| Crystal | Symmetry | Functional | Result | experimental value |
|---|---|---|---|---|
| FeInF3 | I4/mcm | r2SCAN+U | density 5.16 g/cm³ | - |
| Ca3AgSn12 | P4/mmm | r2SCAN meta-GGA | permittivity at 633 nm (ε1) -32; permittivity at 633 nm (ε2) 19 | - |
| Ti6Pd5Al | Immm | r2SCAN meta-GGA | mean Bader charge (Ti) 1.16 e; mean Bader charge (Pd) -1.46 e; mean Bader charge (Al) 0.31 e | - |
| MoO3 | P63/m | r2SCAN meta-GGA | formation energy -2.02 eV/atom | MoO3 (Pnma): formation enthalpy -180 kcal/mol, or -1.95 eV/atom |